crystal; system; functional; remark; short lattice constant of the pseudocubic cell [Å]; middle pseudocubic lattice parameter [Å]; maximum pseudocubic lattice parameter [Å]
Sc,Ta co-doped antipolar orthorhombic Pbca ZrO2 with 6.25% Sc and 6.25% Ta on the cation sites; stress-free, one quasi-random Zr28Sc2Ta2O64 cell; r²SCAN; not checked against measurements; 5.029; 5.085; 5.254